Simulation summary

We ran r²SCAN+rVV10 on BaSnHf₂O₆ (space group Fm3̄m) and found that its mean electron mass is 0.37 m_e.
We ran MGGAC on ZnAg₂C₂O₆ (space group P3̄) and found that its mean electron mass is 0.60 m_e.
We ran hybrid DFT (HSE06) on AgAlGeS₄ (space group I4̄) (-1% uniaxial strain along [001]) (remark: doubtful) and found that its mean electron mass is 0.86 m_e.
When ZnS (space group P6₃mc) (+0.75% uniaxial strain along [1-100]) is calculated with DFT (r2SCAN), the mean electron mass is 0.19 m_e. In the lab, unstrained ZnS (phase not stated) shows an electron mass of 0.28 m_e (300 K).
When PtZr₂S₃Se₃ (space group R3) is calculated with r²SCAN+D3(BJ) (remark: doubtful), the mean electron mass is 1.13 m_e.
When CTe2 (space group Pbcn) is calculated with HSE06+D3 (remark: doubtful), the mean electron mass is 0.73 m_e.
We ran DFT (r2SCAN) on Ca6MoWO12 (space group R-3) (remark: doubtful) and found that its mean electron mass is 4.35 m_e.
When SnSiO₄ (space group Cc) is calculated with DFT-PBEsol, the mean electron mass is 0.54 m_e.
When C₇H₈Se (space group P2₁) is calculated with PBEsol+D3(BJ) (remark: doubtful), the mean electron mass is 1.81 m_e.
We ran DFT (LDA) on C₇H₈S (space group P2₁) (at 6 GPa) (remark: doubtful) and found that its mean electron mass is 1.68 m_e.
We ran DFT-PBEsol on Li₂Ba₂SbBi (space group P6̄m2) and found that its mean electron mass is 0.32 m_e.
When Ga₄Al₃P₄As₃ (space group Imm2) is calculated with hybrid DFT (HSE06), the mean electron mass is 0.37 m_e.